crystal & space group & system & theory & remark & result \\
\hline
monoclinic HfO2 & P21/c & In on Hf's site next to La on Hf's site & HSE & the host may rearrange around In_Hf–La_Hf(+2) & net spin moment (charge +2) 2 μB \\
4H-SiC & P63mc & Al on Si's site next to Sc on Si's site & HSE & another spin is within 0.1 eV & net spin moment (charge 0) 0 μB \\
cuprite Cu2O & - & Mg(Cu)–Mg(Cu) complex & HSE & the host may rearrange around Mg_Cu–Mg_Cu(0) & net spin moment (charge 0) 0 μB \\
InGaZnO4 & P2/m, no. 10 & Li(Zn)–F(i) complex, ordered arrangement of the alloy atoms & HSE & Li_Zn–F_i can rearrange into a lower defect & net spin moment (charge +1) 3 μB; net spin moment (charge -1) 1 μB; net spin moment (charge -2) 0 μB \\
tetragonal GeO2 & - & Si(Ge) center & HSE & - & net spin moment (charge 0) 0 μB \\
w-AlN & - & Li(Al)–S(N) complex & HSE & another spin is within 0.1 eV & net spin moment (charge +2) 3 μB \\
c-BAs & - & Si(B)–H(i) complex & HSE & - & net spin moment (charge 0) 0 μB \\
zincblende GaP & - & Te(P)–Zn(Ga) complex & HSE & - & net spin moment (charge 0) 0 μB \\